## rhombohedral sodium azide, under uniaxial strain of +2% in the [0001] direction
mBJ results
conduction-band effective mass: 2.12 m₀

## B2NP in P3m1
DFT-PBE results
conduction-band effective mass: 0.41 m₀

## wurtzite boron monophosphide, under biaxial strain of +2.4% in the (11-20) plane, other dimensions fixed
PBE+rVV10L results
remark: doubtful
conduction-band effective mass: 0.36 m₀
measured: unstrained BP (zincblende, F-43m): electron mass 0.67 m_e (300 K)

## ZnSiN2 in R-3m, -0.8% biaxial strain in the (0001) plane
DFT-PBEsol results
conduction-band effective mass: 0.43 m₀

## rock salt caesium fluoride in Fm-3m
GLLB-SC results
conduction-band effective mass: 0.44 m₀

## YAlN2 in P3m1
DFT-PBEsol results
conduction-band effective mass: 0.25 m₀

## GaB2N2P in P3m1
LAK results
conduction-band effective mass: 0.44 m₀

## HfPtSi in F-43m, under biaxial strain of +2.4% in the (001) plane, other dimensions fixed
vdW-DF-C09 results
remark: doubtful
conduction-band effective mass: 1.08 m₀